Simulation summary

wurtzite beryllia in P6_3mc, no. 186, substitutional Se impurity at the O site
functional: DFT-HSE06
r_min(Se–O), charge state q = +6: 1.73 Å
Se displacement from the ideal lattice site, charge state +6: 1.27 Å
r_min(Se–O), charge state q = +4: 1.83 Å
Se displacement from the ideal lattice site, charge state +4: 0.60 Å
r_min(Se–O), charge state q = +2: 1.91 Å
Se displacement from the ideal lattice site, charge state +2: 0.27 Å

ordered Hf0.5Zr0.5O2 in P-1, no. 2, substitutional Se impurity at the O site, an ordered alloy, on the 2i site with 1 Hf + 2 Zr + 1 O neighbours at a mean 2.20 Å
functional: DD-RSH-CAM
remark: this charge state isn't settled
r_min(Se–O), charge state q = +6: 1.70 Å
Se displacement from the ideal lattice site, charge state +6: 1.81 Å
r_min(Se–O), charge state q = +4: 1.75 Å
Se displacement from the ideal lattice site, charge state +4: 1.82 Å
r_min(Se–O), charge state q = +2: 1.91 Å
Se displacement from the ideal lattice site, charge state +2: 1.55 Å

YAG (Y3Al5O12) in Ia-3d, Se on O's site
functional: DD-RSH-CAM
r_min(Se–O), charge state q = +6: 1.67 Å
Se displacement from the ideal lattice site, charge state +6: 1.22 Å
r_min(Se–O), charge state q = +4: 1.72 Å
Se displacement from the ideal lattice site, charge state +4: 1.17 Å
r_min(Se–O), charge state q = +2: 1.79 Å
Se displacement from the ideal lattice site, charge state +2: 0.73 Å